Simulation summary

Q: What does ωB97X-D3(BJ) give for an intermediate of the gas-phase protolysis PtF6 + CH3SH → Pt(CH3S)F5 + HF (triplet, whose only reacting bonds are the old Pt-F and the new H-F)?
A: The r(Pt–F) of the scissile bond is 2.12 angstrom, the Mayer bond index of the Pt-F bond that the reaction cleaves is 0.34, the r(H–S) of the scissile bond is 4.89 angstrom, the Mayer bond index of the H-S bond that the reaction cleaves is 0.00, the separation of the platinum and sulfur atoms between which the reaction forms a bond is 3.36 angstrom and the Mayer bond order of the Pt–S bond formed in the reaction is 0.00.